According to r2SCAN+rVV10, orthorhombic CHf<sub>2</sub>N<sub>4</sub> (Immm) has a crystallographic density D<sub>x</sub> of 6.90 g cm⁻³, an E<sub>hull</sub> (compound itself excluded from the hull) of -18 meV/atom and a cohesive energy (E<sub>coh</sub>) of 7.08 eV atom⁻¹.

At the PBE level, triclinic PbAl<sub>2</sub>O<sub>4</sub> (lead aluminate) (P1) shows a crystallographic density D<sub>x</sub> of 4.92 g cm⁻³, an E<sub>hull</sub> (compound itself excluded from the hull) of 33 meV/atom and a cohesive energy (E<sub>coh</sub>) of 5.62 eV atom⁻¹. As measured, PbAl2O4 (P21) has a density of 5640 kg/m³.

According to r2SCAN, tetragonal ordered Sr<sub>0.75</sub>Ca<sub>1.25</sub>Bi (P4mm) has a crystallographic density D<sub>x</sub> of 5.08 g cm⁻³ and a cohesive energy (E<sub>coh</sub>) of 3.06 eV atom⁻¹.

According to r2SCAN+U, orthorhombic BrClMn (Pmn2<sub>1</sub>) has a crystallographic density D<sub>x</sub> of 3.79 g cm⁻³ and an E<sub>hull</sub> (compound itself excluded from the hull) of 38 meV/atom.